Computed values

Compound	Space group	Case	Method	Remark	Result
SrPdZnGa2	I-4m2	neutral Pd-site vacancy (V_{Pd}), supercell size: 25 atoms	vdW-DF2	-	density of states within about 0.4 eV of the Fermi energy 0.500 states/eV per atom
Sr2Pd4ZnSi3	P-4m2	Bi substitutional on Si (Bi_{Si}) (4-fold site), 1 out of 12	HSE	-	density of states within about 0.4 eV of the Fermi energy 0.378 states/eV per atom
Rh3Al	I4/mmm	-	r2SCAN+rVV10	-	density of states within about 0.4 eV of the Fermi energy 0.805 states/eV per atom
CaRuGa2	Pnma	-	GGA-PBEsol	-	density of states within about 0.4 eV of the Fermi energy 0.509 states/eV per atom
MgIrCoAl	F-43m	-	PBEsol+SOC	-	density of states within about 0.4 eV of the Fermi energy 0.796 states/eV per atom
Ba2ScP2	C2/c	Se substituting for P, 1 in 12	r2SCAN+SOC	-	density of states within about 0.4 eV of the Fermi energy 0.620 states/eV per atom
Y2ScNiCu2Al3	Amm2	Au substitutional on Cu (Au_{Cu}), 1 out of 8	r²SCAN	-	density of states within about 0.4 eV of the Fermi energy 0.601 states/eV per atom
Zr2Ni3Sn2	R3m	neutral Sn-site vacancy (V_{Sn}) (7-fold site), supercell size: 28 atoms	GGA-PBEsol	-	density of states within about 0.4 eV of the Fermi energy 0.514 states/eV per atom
Co4Ni2Cu	P3m1	Ru substitutional on Co (Ru_{Co}) (site 6 of 8), 12.5% Ru-doped	LDA	-	density of states within about 0.4 eV of the Fermi energy 1.159 states/eV per atom; spin polarization P close to the Fermi level -39.83 %; largest atomic spin magnetic moment 1.597 Bohr magnetons
W2V2S5Se3	P3m1	-	r2SCAN+rVV10	-	density of states within about 0.4 eV of the Fermi energy 0.165 states/eV per atom; spin polarization P close to the Fermi level -44.32 %; largest atomic spin magnetic moment 1.023 Bohr magnetons
Ta5VCrGa	Pmm2	-	r²SCAN	doubtful	density of states within about 0.4 eV of the Fermi energy 0.715 states/eV per atom; spin polarization P close to the Fermi level -14.72 %; modulus of rigidity (Hill average) 93.96 GPa; Hill-averaged Young's modulus 239.8 GPa; largest atomic spin magnetic moment 2.585 Bohr magnetons; E_mix (ref. V6CrGa and Ta6CrGa, both Pm-3) 18.11 meV/atom
Ag14GaSn	Amm2	neutral Ag vacancy (site 2 of 7), 32-atom cell	HSE	-	density of states within about 0.4 eV of the Fermi energy 0.259 states/eV per atom
Nb3S4	P6_3/m	-	GFN1-xTB (tight binding)	-	density of states within about 0.4 eV of the Fermi energy 0.945 states/eV per atom
ScZrTiNbC4	Imma	-	r²SCAN	-	density of states within about 0.4 eV of the Fermi energy 0.165 states/eV per atom; E_mix (ref. ScZr2NbC4 and ScTi2NbC4, both Imma) 38.62 meV/atom
La2Pt4SnSi3	C222	-	MS-PBEl	-	density of states within about 0.4 eV of the Fermi energy 0.499 states/eV per atom
Sr5MgZn2	Fmmm	neutral Mg-on-Zn antisite defect (Mg_{Zn}), supercell size: 32 atoms	rMS-RPBEl	-	density of states within about 0.4 eV of the Fermi energy 1.086 states/eV per atom